When Ti3FeCu2Al3 [P-62m] is calculated with r2SCAN, the interband ε2 (3 eV) is 14 and the interband ε2 (5 eV) is 11.
We ran r2SCAN on hexagonal Mg<sub>3</sub>Pt [P6<sub>3</sub>cm] and found that its interband ε2 (3 eV) is 6.2 and its interband ε2 (5 eV) is 3.5.
We ran r2SCAN+rVV10 on tetragonal HfPSe [P4/nmm] and found that its interband ε2 (3 eV) is 9.5 and its interband ε2 (5 eV) is 10.
When cubic K<sub>2</sub>YbCuCl<sub>6</sub> [Fm-3m] is calculated with r2SCAN+rVV10, the interband ε2 (3 eV) is 0.09 and the interband ε2 (5 eV) is 0.79.
We ran r2SCAN on tetragonal Pt<sub>8</sub>Ge [I4/mmm] and found that its interband ε2 (0.5 eV) is 119, its interband ε2 (0.75 eV) is 71, its interband ε2 (1 eV) is 49, its interband ε2 (1.25 eV) is 37, its interband ε2 (1.5 eV) is 30 and its interband ε2 (2 eV) is 25.
When orthorhombic YIrSi<sub>2</sub> [Cmcm] is calculated with r2SCAN, the interband ε2 (3 eV) is 9.7 and the interband ε2 (5 eV) is 8.0.
We ran r2SCAN on orthorhombic Ho<sub>2</sub>ReB<sub>6</sub> [Pbam] and found that its interband ε2 (0.5 eV) is 21, its interband ε2 (0.75 eV) is 23, its interband ε2 (1 eV) is 20, its interband ε2 (1.25 eV) is 16, its interband ε2 (1.5 eV) is 12 and its interband ε2 (2 eV) is 12.
We ran r2SCAN on cubic CaAu<sub>4</sub>As [F-43m] and found that its interband ε2 (3 eV) is 17 and its interband ε2 (5 eV) is 8.7.
When rhombohedral Sc<sub>2</sub>Zn<sub>16</sub>Sn [R3m] is calculated with r2SCAN, the interband ε2 (3 eV) is 25 and the interband ε2 (5 eV) is 4.7.
When tetragonal Y<sub>4</sub>Ru<sub>3</sub>Ag [P4/mmm] is calculated with r2SCAN, the interband ε2 (3 eV) is 11 and the interband ε2 (5 eV) is 8.7.
When Ag7Al2 [P-3m1] is calculated with r2SCAN, the interband ε2 (0.5 eV) is 27, the interband ε2 (0.75 eV) is 18, the interband ε2 (1 eV) is 5.7, the interband ε2 (1.25 eV) is 2.8, the interband ε2 (1.5 eV) is 1.6 and the interband ε2 (2 eV) is 0.72.
We ran r2SCAN on monoclinic Ca<sub>3</sub>Au<sub>2</sub>Si<sub>4</sub> [C2/m] and found that its interband ε2 (0.5 eV) is 25, its interband ε2 (0.75 eV) is 22, its interband ε2 (1 eV) is 15, its interband ε2 (1.25 eV) is 11, its interband ε2 (1.5 eV) is 7.8 and its interband ε2 (2 eV) is 13.
When tetragonal LaAu<sub>2</sub>GaAl<sub>4</sub> [P4/nmm] is calculated with r2SCAN, the interband ε2 (3 eV) is 19 and the interband ε2 (5 eV) is 7.8.
We ran r2SCAN on rhombohedral Yb<sub>3</sub>Ag<sub>2</sub>Al<sub>7</sub> [R-3m] and found that its interband ε2 (0.5 eV) is 89, its interband ε2 (0.75 eV) is 65, its interband ε2 (1 eV) is 35, its interband ε2 (1.25 eV) is 28, its interband ε2 (1.5 eV) is 24 and its interband ε2 (2 eV) is 24.
We ran r2SCAN on tetragonal SrMg<sub>2</sub>GaGe [I4mm] and found that its interband ε2 (3 eV) is 12 and its interband ε2 (5 eV) is 5.4.
When tetragonal Ba<sub>2</sub>Mg<sub>3</sub>In<sub>5</sub> [P-4m2] is calculated with r2SCAN, the interband ε2 (3 eV) is 13 and the interband ε2 (5 eV) is 3.6.